Crystal, Case, Method, Remark, d(Si–O) [Å], d(Si–C) [Å], Silicon–oxygen bond distance to the surface [Å], Δz above the uppermost heavy atom of the adsorbate-free surface [Å]
α-cristobalite SiO2(101) slab with single (Q3) silanols at a coverage of 4.9 nm⁻², "Si atom (in C2H7O3Si; bonded to O and 2 C, and to O of the surface) of the adsorbed product of the step O-SiHMe2* + O3 → O-SiMe2(OOOH)* (earlier: SiH2Me2 binds at O-H and loses H as H2), surface coverage 0.61 nm⁻²", r²SCAN+rVV10, the product may have lower forms, 1.68, 1.84, 1.65, 1.3